Calculated properties

compound & symmetry & case & method & remark & result \\
\hline
ZnO & - & N on the O site neighboring N on the O site, in its lowest form at each charge & DFT-HSE06 & not checked against measurements & (+2/-1) thermodynamic transition level above the valence band edge 1.85 eV; pressure coefficient of the (+2/-1) transition level relative to the valence band maximum -28 meV/GPa; linear pressure coefficient of E_CBM − ε(+2/-1) 44 meV/GPa \\
the aqueous conversion of [La(C6H4O2)(H2O)7]⁺ (capped square antiprismatic, singlet, ligand bound by 2 phenolic O) to [La(C6H4O2)(H2O)5]⁺ (capped octahedral, singlet, ligand bound by 2 phenolic O) & - & balanced by liquid water; ligand, in any protonation state: catecholate & LC-ωPBE-D3(BJ)/SMD//B3LYP-D4 with no outer waters & not checked against measurements & change in standard Gibbs free energy at 25 °C -6.6 kJ/mol \\
bare Cu(111) & - & N atom (bonded to N and 2 C, and to Cu of the surface) of intact adsorbed Me2NNH2, coverage 1.14 per nm² & r2SCAN+rVV10 & - & d_N-N 1.46 Å; N-C bond length (min) 1.46 Å; largest bond length d(N–C) 1.47 Å; N–Cu(surf) bond length 2.22 Å; height above the topmost non-hydrogen atom of the adsorbate-free surface 2.3 Å \\
hydroxylated monoclinic ZrO2(-111) with 4.5 bridging OH nm⁻² & - & reaction MoCl5 → MoCl4* + Cl* at a full inhibitor layer of acetic acid (bound by AcOH + OH* → C2H3O2* + H2O; 4.5 per nm²), 1.33 nm² cell, gas at 10 Pa & transition-state theory on rev-vdW-DF2//r2SCAN+rVV10 & not checked against measurements; a higher saddle may lie on the way; an unconfirmed saddle; other bonds change too; with estimated vibrations & Arrhenius activation energy referenced to the adsorbed state at 400 °C 1.04 eV; decadic logarithm of the rate coefficient in s⁻¹ for reaction out of the adsorbed state at 400 °C 2.8; log10(forward TOF / s⁻¹) at 400 °C, without the back reaction -6.1 \\
dissociation of adsorbed CH3CH2CH2CH3 into CH3CH2CH2CH2* and H* on Al-terminated RuAl(100) & - & - & harmonic transition-state theory on rev-vdW-DF2 & this method missed its lab check on barriers & 200 °C forward rate constant, log10(k/s⁻¹) -2.1; 300 °C forward rate constant, log10(k/s⁻¹) 0.3; 400 °C forward rate constant, log10(k/s⁻¹) 2.0; 300 °C reverse rate constant per site at unit coverages, log10(k/s⁻¹) 1.0; log10 of the reactive sticking coefficient at 300 °C -12.1 \\
Pca2₁ HfO2 with 3.12% Si on the cation sites & - & stress-free, one quasi-random Hf31SiO64 cell & DFT-r2SCAN & not checked against measurements & ⟨ε_∞⟩ 4.66 \\
bare Rh(111) surface & - & intact adsorbed CH2, coverage 1.01 per nm² & r2SCAN on r2SCAN+rVV10 geometries & at best metastable, as a reacted form is lower & Φ (with adsorbate) 4.89 eV \\
α-quartz SiO2 & P3221 & Hf on Si's site next to interstitial H, charge -1, atom: O with 1 Si at 1.63 Å and 1 Hf at 1.99 Å, 2.0 Å from the defect & HSE06 ΔSCF on r2SCAN geometries & such values missed their lab check & ΔBE(O 1s) vs. defect-free bulk -3.10 eV \\